Simulation summary

Within HSE12s, the (110) surface of Ag3Cu2 in I4/mmm (7.9 Å film) is found to have an average DOS within approximately ±0.2 eV of the Fermi level of 0.220 states/eV per atom.
A neutral Se-on-Ag antisite (SeAg) in AgSn2TeSe3 in R-3m (28-atom cell) was studied in DFT-r2SCAN, where its average outward relaxation of the first-neighbor shell around the defect equals -0.124 Å and its largest displacement magnitude among host-lattice atoms equals 0.228 Å.
A neutral Rh vacancy (next to 2 Ni and 10 Rh) in Rh7Ni in Fm-3m (32-atom cell) was studied in OFR2 (remark: doubtful), where its net μ_spin per cell equals 8.122 μ_B.
A Ni-for-Pt substitution (NiPt) in Mg5Rh2Pt in Pbam (1 in 4) was studied in vdW-DF-cx, where its average DOS within approximately ±0.4 eV of the Fermi level equals 0.404 states/eV per atom.
The neutral I vacancy (VI) (site 2 of 2) in Na2TlSbI6 in R3 (30-atom cell) was studied in optPBE-vdW (remark: doubtful), where its computed widest band gap in the vicinity of the Fermi level equals 0.849 eV.
Within r²SCAN+D4, the neutral N self-interstitial (N_i) in Ba2ZnNAs in P21/m (30-atom cell, from the pure elements) (remark: doubtful: it includes the strain energy of another functional's geometry) is found to have an E_form of 0.61 eV.
A (010) slab of BaAuSbSe3 in P21/m (4.1 Å film) was studied in DFT-r2SCAN, where its electron affinity χ equals 4.34 eV.
Within DFT-HSE06, CaPdPtAu4 in I-4m2 is found to have a computed bandgap energy of 0.00 eV.
BaSrSnS4 in P21/m was studied in DFT-PBEsol, where its E_form equals -1.44 eV atom⁻¹.
Within BEEF-vdW, ordered YP0.8Sb0.2 in R-3m (remark: doubtful: it includes the strain energy of another functional's geometry) is found to have an E_form of -1.54 eV atom⁻¹.
Hf7NbIn4 in Cm was studied in DFT-PBEsol (remark: doubtful: it relaxed to a cell whose proportions differ from the given one's by over 8%), where its bulk elastic modulus equals 117 GPa.
Within DFT-HSE06, CsKNaUCl6 in F-43m (remark: doubtful: it includes the strain energy of another functional's geometry) is found to have an energy relative to the composition-weighted average of Cs2NaUCl6 and K2NaUCl6 in their Fm-3m forms of 0.910 meV/atom.
The (001) surface of Ti3Ni2Si4 in C2/m (13.6 Å film) was studied in AM05, where its computed bandgap energy equals 0.00 eV.
The (110) surface of MnFe2Ni3 in C2/m (9.3 Å film) was studied in DFT-r2SCAN, where its E_vac − EF equals 3.94 eV.
Within mBEEF, a thin (110)-oriented layer of Sr3Zn2Sn4 (about 9 Å thick (on the ordered crystal's own axes), with Pb for the outermost Sn) is found to have an average DOS within approximately ±0.2 eV of the Fermi level of 0.501 states/eV per atom.
Within rVV10, Ru substituting for Ta in 1T-TaS2 in P-3m1 (1 in 9) is found to have a substitutional energy of 1.40 eV.